First-principles data

At the HSE06 level, interstitial Ca in silicon (in its lowest form at each charge) (remark: the spin is unsure; a charge isn't stable at this strain) shows a transition level above the valence band top at -2% biaxial strain in the (001) plane in the most favourable orientation (+1/0) of 0.921 eV, a transition level above the valence band top at -1% strain under uniaxial stress along [110] in the most favourable orientation (+1/0) of 1.041 eV and a transition level above the valence band top at +1% strain under uniaxial stress along [110] in the most favourable orientation (+1/0) of 1.097 eV.

At the HSE06 level, O on P's site next to a vacancy of Ga in zinc-blende GaP (F-43m) (in its lowest form at each charge) (remark: it may have changed its form; not checked against measurements) shows a transition level above the valence band top at -2% biaxial strain in the (001) plane in the most favourable orientation (-1/-2) of 0.824 eV.

At the HSE06 level, an Y substitutional on Si in zinc-blende Si0.5Ge0.5 (an ordered alloy, in its lowest form at each charge) (remark: it may have changed its form; not checked against measurements) shows a transition level above the valence band top at -2% biaxial strain in the (001) plane in the most favourable orientation (+1/0) of 0.121 eV, a transition level above the valence band top at +2% biaxial strain in the (001) plane in the most favourable orientation (+1/0) of 0.012 eV and a transition level above the valence band top at -1% strain under uniaxial stress along [110] in the most favourable orientation (+1/0) of 0.067 eV.